DFT results

CoPt2Al2 (Imm2) by r²SCAN => mass per unit volume 12.16 g/cm3, average nearest-neighbor distance 2.469 angstrom, unit-cell edge length a 2.763 angstrom, lattice constant b 3.685 angstrom, cell length c 13.50 angstrom, mean separation ⟨d⟩ between platinum and its 12 closest neighbors 2.754 angstrom
Pd4AgAuSn2 (P4/nmm), 2 + 2 superlattice by r²SCAN => mass per unit volume 11.94 g/cm3, average nearest-neighbor distance 2.796 angstrom, unit-cell edge length a 4.519 angstrom, cell length c 13.19 angstrom, mean separation ⟨d⟩ between gold and its 8 closest neighbors 2.800 angstrom, mean separation ⟨d⟩ between silver and its 8 closest neighbors 2.794 angstrom